Calculations on the reaction O-[C3H9Si]* + Hf(NMe2)4 → O-Hf(NMe2)3* + [C3H9Si]NMe2 (Hf(NMe2)4 = tetrakis(dimethylamido)hafnium) at a full inhibitor layer of (dimethylamino)trimethylsilane (bound by SiMe3(NMe2) + H* → SiC3H9* + C2H7N; 0.7 per nm²) on methylated a-SiO2 (SiOCH model) with 2.8 Si-CH3 and 1.4 OH per nm² (1.45 nm² cell, gas at 10 Pa) with transition-state theory on HSE06-D3(BJ)//r²SCAN+rVV10 (remark: not checked against measurements; an unconfirmed saddle; one patch of a glass that a learned potential made; the slab may have a lower form; with estimated vibrations) yield a log10 of the site-normalised net rate (s⁻¹) at 150 °C, parallel reactions not considered of -14.7, a log10 of the site-normalised net rate (s⁻¹) at 250 °C, parallel reactions not considered of -12.9 and a log10 of the site-normalised net rate (s⁻¹) at 350 °C, parallel reactions not considered of -11.7.